With PBEsol with a finer k-mesh on r2SCAN+rVV10 geometries, we obtain for a shorted capacitor of polar (Pca21) Hf0.5Zr0.5O2 (001) between Mo(110) electrodes (8 cation planes thick, ordered alloy, bcc Mo strained to fit the film, abrupt single-domain model, polarization counted from cubic fluorite, with 1/2 H added for each outermost cation at its top interface, at the top electrode) (remark: the same calculation in r2SCAN+rVV10 missed its lab check; includes any change in the interface's bonding) a change in the electron barrier on polarization switching (pointing away from the electrode minus toward it) of -0.23 eV.

With LDA on r2SCAN+rVV10 geometries, we obtain for a shorted capacitor of wurtzite Al0.67Sc0.33N (0001) between Al(111) electrodes (8 cation planes thick, ordered alloy with zigzag chains of the rarer cation, fcc Al strained to fit the film, abrupt single-domain model, with 1/3 N removed and 1/3 O added for each outermost cation at its top interface, at the bottom electrode) (remark: the same calculation in r2SCAN+rVV10 missed its lab check; an electrode reconstructed; a band edge may be pinned at the Fermi level; includes any change in the interface's bonding) a change in the electron barrier on polarization switching (pointing away from the electrode minus toward it) of -0.15 eV.

Calculations on a short-circuited W(110)/wurtzite AlN(0001)/W(110) capacitor (monodomain ferroelectric 10 cation layers thick, bcc W strained to be commensurate with it, sharp interfaces) with TASK on r2SCAN+rVV10 geometries (remark: the same calculation in r2SCAN+rVV10 missed its lab check; includes any change in the interface's bonding) yield a change in the electron barrier on polarization switching (pointing away from the electrode minus toward it) of -0.92 eV.

Calculations on a short-circuited Cu(111)/wurtzite GaN(0001)/Cu(111) capacitor (8 cation layers thick, fcc Cu strained to match the film, abrupt interfaces, single domain) with PBEsol with a finer k-mesh on r2SCAN+rVV10 geometries (remark: the same calculation in r2SCAN+rVV10 missed its lab check; includes any change in the interface's bonding) yield a change in the electron barrier on polarization switching (pointing away from the electrode minus toward it) of -0.08 eV.

Calculations on a short-circuited Ni(111)/wurtzite Al<sub>0.75</sub>Sc<sub>0.25</sub>N(0001)/Ni(111) capacitor (8-cation-layer monodomain film, zigzag-chain ordering of the minority cation, abrupt interfaces, face-centered cubic nickel strained to match) with r2SCAN+rVV10 (remark: this method missed its lab check; includes any change in the interface's bonding) yield a change in the electron barrier on polarization switching (pointing away from the electrode minus toward it) of -0.28 eV, a change in the electron barrier on polarization switching (pointing away from the electrode minus toward it, scaled to a thick film) of -0.28 eV and an effective screening length of -0.011 Å.

With LDA on r2SCAN+rVV10 geometries, we obtain for an orthorhombic (Pca2_1) Hf<sub>0.5</sub>Zr<sub>0.5</sub>O<sub>2</sub>(001) ferroelectric capacitor with V-terminated VN(111) electrodes at zero bias (cation-ordered monodomain film of 8 cation layers, rocksalt VN electrodes strained to the film lattice, sharp interfaces, P relative to cubic fluorite) (remark: the same calculation in r2SCAN+rVV10 missed its lab check; includes any change in the interface's bonding) a change in the electron barrier on polarization switching (pointing away from the electrode minus toward it) of -0.31 eV.

Calculations on a shorted capacitor of wurtzite Al0.67Sc0.33N (0001) between Pt(111) electrodes (8 cation planes thick, ordered alloy with zigzag chains of the rarer cation, fcc Pt strained to fit the film, abrupt single-domain model, with 2/3 N added for each outermost cation at its top interface, at the top electrode) with PBEsol on r2SCAN+rVV10 geometries (remark: the same calculation in r2SCAN+rVV10 missed its lab check; an electrode reconstructed; includes any change in the interface's bonding) yield a change in the electron barrier on polarization switching (pointing away from the electrode minus toward it) of 0.10 eV.

With LDA on r2SCAN+rVV10 geometries, we obtain for a T-phase (P4mm) KNbO<sub>3</sub> (001) layer between two grounded Pd (001) contacts (17 cation planes thick, ending in KO, fcc Pd strained to fit the film, abrupt single-domain model) (remark: the same calculation in r2SCAN+rVV10 missed its lab check; a band edge may be pinned at the Fermi level; includes any change in the interface's bonding) a change in the electron barrier on polarization switching (pointing away from the electrode minus toward it) of 0.68 eV.

Calculations on a shorted capacitor of polar (Pca21) Hf0.5Zr0.5O2 (001) between Ti-ended TiB2(0001) electrodes (8 cation planes thick, ordered alloy, AlB2-type TiB2 strained to fit the film, abrupt single-domain model, polarization counted from cubic fluorite) with r2SCAN+rVV10 (remark: this method missed its lab check; a band edge is near the Fermi level in r2SCAN+rVV10, so carriers may spill into the film; includes any change in the interface's bonding) yield a change in the electron barrier on polarization switching (pointing away from the electrode minus toward it) of 0.60 eV, a change in the electron barrier on polarization switching (pointing away from the electrode minus toward it, scaled to a thick film) of 0.70 eV and an effective screening length of 0.057 Å.

Calculations on an orthorhombic (Pca2_1) ZrO<sub>2</sub>(001) ferroelectric capacitor with B-terminated ZrB<sub>2</sub>(0001) electrodes at zero bias (8 cation layers, mismatch taken up by straining the AlB<sub>2</sub>-type ZrB<sub>2</sub>, abrupt interfaces, no domain walls, P = 0 taken at cubic fluorite) with RPBE on r2SCAN+rVV10 geometries (remark: the same calculation in r2SCAN+rVV10 missed its lab check; includes any change in the interface's bonding) yield a change in the electron barrier on polarization switching (pointing away from the electrode minus toward it) of -0.14 eV.

With PBEsol with a finer k-mesh on r2SCAN+rVV10 geometries, we obtain for a short-circuited metal-ferroelectric-metal capacitor with (001)-oriented Pca21 ZrO<sub>2</sub> and RuAl(110) electrodes (8 cation layers, mismatch taken up by straining the CsCl-type RuAl, abrupt interfaces, no domain walls, P = 0 taken at cubic fluorite) (remark: the same calculation in r2SCAN+rVV10 missed its lab check; includes any change in the interface's bonding) a change in the electron barrier on polarization switching (pointing away from the electrode minus toward it) of -0.17 eV.

Calculations on a short-circuited SrMoO<sub>3</sub>/BaTiO<sub>3</sub>/SrMoO<sub>3</sub> (001) capacitor with a tetragonal P4mm film and MoO<sub>2</sub>-terminated electrodes (17 cation layers, BaO-terminated, cubic perovskite SrMoO<sub>3</sub> strained to match the film, abrupt interfaces, single domain) with LDA on r2SCAN+rVV10 geometries (remark: the same calculation in r2SCAN+rVV10 missed its lab check; carriers spilled into the film in r2SCAN+rVV10, so barriers and fields reflect a pinned band edge, not the interface; includes any change in the interface's bonding) yield a change in the electron barrier on polarization switching (pointing away from the electrode minus toward it) of 0.48 eV.

Calculations on a short-circuited metal-ferroelectric-metal capacitor with (001)-oriented Pca21 Hf<sub>0.5</sub>Zr<sub>0.5</sub>O<sub>2</sub> and RuAl(110) electrodes (6 cation layers thick, ordered alloy, CsCl-type RuAl strained to match the film, abrupt interfaces, single domain, polarization relative to cubic fluorite) with PBEsol with a finer k-mesh on r2SCAN+rVV10 geometries (remark: the same calculation in r2SCAN+rVV10 missed its lab check; the film is so thin that its interfaces distort its middle; includes any change in the interface's bonding) yield a change in the electron barrier on polarization switching (pointing away from the electrode minus toward it) of 0.09 eV.

With PBEsol on r2SCAN+rVV10 geometries, we obtain for a shorted capacitor of polar (Pca21) Hf0.5Zr0.5O2 (001) between Ti-ended TiN(111) electrodes (8 cation planes thick, ordered alloy, at -1% biaxial strain, rock-salt TiN strained to fit the film, abrupt single-domain model, polarization counted from cubic fluorite) (remark: the same calculation in r2SCAN+rVV10 missed its lab check; includes any change in the interface's bonding) a change in the electron barrier on polarization switching (pointing away from the electrode minus toward it) of 0.08 eV.

With RPBE on r2SCAN+rVV10 geometries, we obtain for the NbN/AlN/NbN stack in short circuit ((0001)-oriented wurtzite film, Nb-terminated (111) electrodes) (single-domain film of 8 cation layers, sharp interfaces, rocksalt NbN electrodes strained to the film lattice) (remark: the same calculation in r2SCAN+rVV10 missed its lab check; an electrode reconstructed; includes any change in the interface's bonding) a change in the electron barrier on polarization switching (pointing away from the electrode minus toward it) of 0.47 eV.

With PBEsol with a finer k-mesh on r2SCAN+rVV10 geometries, we obtain for a short-circuited LaNiO<sub>3</sub>/KNbO<sub>3</sub>/LaNiO<sub>3</sub> (001) capacitor with a tetragonal P4mm film and NiO<sub>2</sub>-terminated electrodes (17 cation layers, KO-terminated, cubic perovskite LaNiO<sub>3</sub> strained to match the film, abrupt interfaces, single domain) (remark: the same calculation in r2SCAN+rVV10 missed its lab check; sensitive to spin; carriers spilled into the film in r2SCAN+rVV10, so barriers and fields reflect a pinned band edge, not the interface; includes any change in the interface's bonding) a change in the electron barrier on polarization switching (pointing away from the electrode minus toward it) of 0.59 eV.